DFT results

HSE06 on r2SCAN geometries run on amorphous InGaZnO4 quenched at 3 K/ps, O atom (bonded to 1 In, 1 Ga and 1 Zn; 3.73 Å from the defect) at an O vacancy holding one H (charge -1; as H on metal; the missing O was bonded to 3 In; nearest metals In at 1.6 Å, In at 2.1 Å, In at 2.2 Å, Ga at 2.9 Å and Ga at 3.5 Å) (remark: such values missed their lab check; a learned potential made the glass; metals trap two of the electrons, and in HSE06 such forms are almost never as stable as charge +1) finished: ¹⁷O QCC (C_Q) = -4.50 MHz
LAK on r2SCAN geometries run on amorphous multicomponent oxide with In, Ga and Zn cations in a mole ratio of 4:2:3, O atom (bonded to 4 In; 3.17 Å from the defect) at interstitial H (charge +1; as a hydroxyl; nearest metals In at 2.6 Å, In at 2.7 Å, Zn at 2.9 Å, In at 3.2 Å and In at 3.3 Å) (remark: such values missed their lab check; a learned potential made the glass) finished: ¹⁷O QCC (C_Q) = 2.33 MHz
DFT (r2SCAN) run on amorphous multicomponent oxide with In, Ga and Zn cations in a mole ratio of 1:1:4, O atom (bonded to 1 In, 1 Ga and 1 Zn; 2.55 Å from the defect) at an O vacancy holding two H (charge +2; as one H on metal and a hydroxyl; the missing O was bonded to 2 Ga and 1 Zn; nearest metals Ga at 1.8 Å, Zn at 1.9 Å, Ga at 2.0 Å, Ga at 3.2 Å and Ga at 3.4 Å) (remark: such values missed their lab check; a learned potential made the glass) finished: ¹⁷O QCC (C_Q) = -4.41 MHz, η_Q = 0.50
r2SCAN with semicore states run on amorphous In-Zn oxide (In:Zn = 1:3), O atom (bonded to 1 In and 3 Zn at 1.95 to 2.19 Å), defect-free, quenched sample 1 (remark: such values missed their lab check; a learned potential made the glass) finished: ¹⁷O QCC (C_Q) = 3.13 MHz
HSE06 on r2SCAN geometries run on amorphous In-Ga-Zn oxide (In:Ga:Zn = 3:1:2), O atom (bonded to 2 In and 2 Zn at 1.95 to 2.22 Å), defect-free, quenched sample 6 (remark: such values missed their lab check; a learned potential made the glass; the sign means little, as η is near 1) finished: ¹⁷O QCC (C_Q) = -1.75 MHz
DFT (r2SCAN) run on amorphous multicomponent oxide with In, Ga and Zn cations in a mole ratio of 3:1:1, O atom (bonded to 1 In, 1 Ga and 1 Zn; 2.44 Å from the defect) at an O vacancy (charge +2; the missing O was bonded to 2 In, 1 Ga and 1 Zn; nearest metals Zn at 2.1 Å, In at 2.4 Å, Ga at 2.5 Å, In at 2.7 Å and Zn at 3.3 Å) (remark: such values missed their lab check; a learned potential made the glass; includes a lasting rearrangement of the glass) finished: ¹⁷O QCC (C_Q) = 4.69 MHz, η_Q = 0.30